Simulation summary

Lanthanum incorporated on the hafnium sublattice paired with silicon incorporated on the hafnium sublattice in ordered Hf0.5Zr0.5O2 (space group Pc) (polar orthorhombic phase, Hf and Zr in alternate (001) planes, charge 0, spin 1/2, about C1 symmetry, nucleus: O with 1 O at 2.09 Å, 1 Hf at 2.14 Å and 2 Zr at 2.17 to 2.26 Å, with the most spin) was studied in HSE06 (remark: a lower, rearranged state exists), where its net p spin on the atom (in its PAW sphere) equals 0.533 electrons.

a single In adatom on the Al(110) surface was studied in transition-state theory on RPBE with r2SCAN+rVV10's prefactor (remark: the same calculation in r2SCAN+rVV10 missed its lab check on barriers), where its rate per path of hopping in the second easiest direction (25 °C) equals 3200 s⁻¹, its rate per path of hopping in the second easiest direction (100 °C) equals 180000 s⁻¹, its rate per path of hopping in the second easiest direction (250 °C) equals 1.8e+07 s⁻¹ and its rate per path of hopping in the second easiest direction (400 °C) equals 2.3e+08 s⁻¹.